Calculated properties

Calculations on an O vacancy near the amorphous SiO₂/β-Ga₂O₃(2̄01) interface (6.1 Å into the β-Ga2O3 from interface 2, at a site bonded to 4 Ga) with hybrid DFT (HSE06) (remark: one site in one model; not converged with the cell's size; an unsure charge correction; this method missed its lab check) yield a transition level above valence band of β-Ga2O3 (+2/0) of 3.05 eV, a transition level below conduction band of β-Ga2O3 (+2/0) of 1.14 eV, a transition level above valence band of amorphous SiO2 (+2/0) of 3.46 eV and a transition level below conduction band of amorphous SiO2 (+2/0) of 4.01 eV.

Calculations on a near-interface V_O–N defect in the a-Al₂O₃/β-Ga₂O₃(2̄01) stack (0.7 Å into the amorphous Al2O3 from interface 2) with TASK (remark: one site in one model; a metastable level in HSE06; the glass itself may hold the carrier; the defect moves or rebonds away from this site; includes a wider rearrangement of the stack; the same calculation in HSE06 missed its lab check) yield a transition level above valence band of β-Ga2O3 (+3/+2) of 0.96 eV.